DFT results

| crystal | symmetry | theory | result | experiment |
|---|---|---|---|---|
| tetragonal CaPd2Si2 | #139 | PBEsol, quasi-harmonic to first order | mean linear thermal expansivity at 300 K calculated with the PBEsol functional 12.4 ppm/°C; PBEsol mean coefficient of linear thermal expansion (CLTE) between 300 and 1000 K 13.2 ppm/°C; thermodynamic Gruneisen parameter γ_th from PBEsol at T = 300 K 1.86 | - |
| purple plague (AuAl2) | Fm-3m | PBEsol, quasi-harmonic to first order | mean linear thermal expansivity at 300 K calculated with the PBEsol functional 10.5 ppm/°C; PBEsol mean coefficient of linear thermal expansion (CLTE) between 300 and 1000 K 11.3 ppm/°C; thermodynamic Gruneisen parameter γ_th from PBEsol at T = 300 K 1.68; α_V B_T (300 K, PBEsol) 3.55 MPa/K | - |
| hexagonal Ti2CP | #194 | PBEsol, quasi-harmonic to first order | mean linear thermal expansivity at 300 K calculated with the PBEsol functional 6.8 ppm/°C; PBEsol mean coefficient of linear thermal expansion (CLTE) between 300 and 1000 K 8.2 ppm/°C; thermodynamic Gruneisen parameter γ_th from PBEsol at T = 300 K 1.45 | - |
| cubic NaPd3H | #221 | PBEsol, quasi-harmonic to first order | mean linear thermal expansivity at 300 K calculated with the PBEsol functional 22.7 ppm/°C; thermodynamic Gruneisen parameter γ_th from PBEsol at T = 300 K 2.68; α_V B_T (300 K, PBEsol) 7.89 MPa/K | - |
| cubic NiGa | #198 | PBEsol, quasi-harmonic to first order | mean linear thermal expansivity at 300 K calculated with the PBEsol functional 12.6 ppm/°C; PBEsol mean coefficient of linear thermal expansion (CLTE) between 300 and 1000 K 13.3 ppm/°C; thermodynamic Gruneisen parameter γ_th from PBEsol at T = 300 K 1.91; α_V B_T (300 K, PBEsol) 6.12 MPa/K | NiGa (Pm-3m): linear thermal expansion coefficient = 15.7 10⁻⁶/K (293 K, provisional recommended values) |
| hexagonal BaC6 | #191 | PBEsol, quasi-harmonic to first order | mean linear thermal expansivity at 300 K calculated with the PBEsol functional 4.3 ppm/°C; PBEsol mean coefficient of linear thermal expansion (CLTE) between 300 and 1000 K 5.7 ppm/°C; thermodynamic Gruneisen parameter γ_th from PBEsol at T = 300 K 0.82; α_V B_T (300 K, PBEsol) 1.32 MPa/K | - |
| C15 LuCo2 | - | PBEsol, quasi-harmonic to first order | mean linear thermal expansivity at 300 K calculated with the PBEsol functional 11.3 ppm/°C; PBEsol mean coefficient of linear thermal expansion (CLTE) between 300 and 1000 K 11.6 ppm/°C; thermodynamic Gruneisen parameter γ_th from PBEsol at T = 300 K 1.59; α_V B_T (300 K, PBEsol) 4.62 MPa/K | - |
| cubic Tm3ScNi8Sn4 | #221 | PBEsol, quasi-harmonic to first order | mean linear thermal expansivity at 300 K calculated with the PBEsol functional 16.1 ppm/°C; PBEsol mean coefficient of linear thermal expansion (CLTE) between 300 and 1000 K 16.6 ppm/°C; thermodynamic Gruneisen parameter γ_th from PBEsol at T = 300 K 2.44; α_V B_T (300 K, PBEsol) 6.35 MPa/K | - |
| rhombohedral ThPaC2 | #166 | PBEsol, quasi-harmonic to first order | mean linear thermal expansivity at 300 K calculated with the PBEsol functional 6.1 ppm/°C; PBEsol mean coefficient of linear thermal expansion (CLTE) between 300 and 1000 K 6.7 ppm/°C; thermodynamic Gruneisen parameter γ_th from PBEsol at T = 300 K 1.29; α_V B_T (300 K, PBEsol) 2.84 MPa/K | - |
| rock-salt NbC | Fm-3m | PBEsol, quasi-harmonic to first order | mean linear thermal expansivity at 300 K calculated with the PBEsol functional 5.7 ppm/°C; PBEsol mean coefficient of linear thermal expansion (CLTE) between 300 and 1000 K 6.9 ppm/°C; thermodynamic Gruneisen parameter γ_th from PBEsol at T = 300 K 1.92 | linear thermal expansion coefficient = 6.84 10⁻⁶/K (face-centred cubic) |
| B2 ScAl | Pm-3m | PBEsol, quasi-harmonic to first order | mean linear thermal expansivity at 300 K calculated with the PBEsol functional 13.2 ppm/°C; PBEsol mean coefficient of linear thermal expansion (CLTE) between 300 and 1000 K 14.4 ppm/°C; thermodynamic Gruneisen parameter γ_th from PBEsol at T = 300 K 1.56 | - |
| monoclinic AlSiS4 | #12 | PBEsol, quasi-harmonic to first order | mean linear thermal expansivity at 300 K calculated with the PBEsol functional 6.5 ppm/°C; PBEsol mean coefficient of linear thermal expansion (CLTE) between 300 and 1000 K 7.6 ppm/°C; thermodynamic Gruneisen parameter γ_th from PBEsol at T = 300 K 0.42 | - |